According to r2SCAN+rVV10, KPu2Br6 (P-31m) has a m(Pu) of 5.18 Bohr magnetons.

According to r2SCAN meta-GGA, FeNi (P63/mmc) has a nearest-neighbour Fe–Ni distance of 2.51 Å.

According to r2SCAN+U, Ag2F8FeRb (P-1) has a net spin moment of 0.00 μ_B/atom.

According to r2SCAN meta-GGA, Ge2LaNi9 (I4_1/amd) has an atomic volume of 12.8 Å3/atom.

At the r2SCAN+U shifted to the HSE06 gap level, CrO6SbZr (P4_2nm) shows a long-wavelength index of refraction of 2.04, a high-frequency dielectric constant ε∞ of 4.17, a real part of the complex refractive index at 589 nm of 2.08, a Δn(λ → ∞) of 0.127, a birefringence at 589 nm of 0.134 and an Abbe coefficient of 35.

According to r2SCAN+U, Tutton's salt Rb2Fe(SO4)2·6H2O has a bulk modulus divided by modulus of rigidity of 2.74, a longitudinal wave velocity of 3.92 km/s, a shear-wave speed cs of 1.94 km/s, an average sound velocity of 2.18 km/s, a Debye temperature TD of 291 K and a κL,min of 0.87 W/(m K).

At the r2SCAN+rVV10 level, C2H2AgClN2S2 (P2_12_12_1) shows a mh* along b of 1.0 m₀ and an effective hole mass parallel to a of 3.4 m₀.

At the r2SCAN meta-GGA level, Ca2Ga3Mg (Cm) shows a small-sphere absorption in water over the 400–700 nm range of 13 μm²/μm³ and a small-sphere absorption in water over the 700–1350 nm range of 4.2 μm²/μm³.

At the r2SCAN meta-GGA level, SnGeP2 (Ima2) shows a bare intraband plasma frequency ħω_p of 7.05 eV, a lowest of the three principal unscreened plasma energies of 2.59 eV, an energy of the lowest plasmon mode of 17.29 eV, a solar absorptance of an opaque sample of 39 %, a daylight transmission at 10 nm thickness of 22 % and a width of the photon-energy range with hyperbolic dispersion of 0.79 eV.

At the r2SCAN meta-GGA level, BaCu2F8 (P-1) shows an abs(CQ) for Cu of 54.2 MHz and a highest-frequency Cu NQR line of 27.1 MHz.

At the r2SCAN+rVV10 level, Fr2I6LiLu (Fm-3m) shows a Lu 5d orbital occupancy per atom of 1.9, a Lu 4f orbital occupancy per atom of 14, a lutetium 4f band centre (filled states only, valence band top at zero) of -4.41 eV, an I 5p orbital occupancy per atom of 5.5 and an iodine 5p band centre (filled states only, valence band top at zero) of -1.35 eV.

At the HSE06 hybrid DFT level, calcium monosilicide (P2_12_12_1) shows a theoretical electronic band gap of 0.82 eV.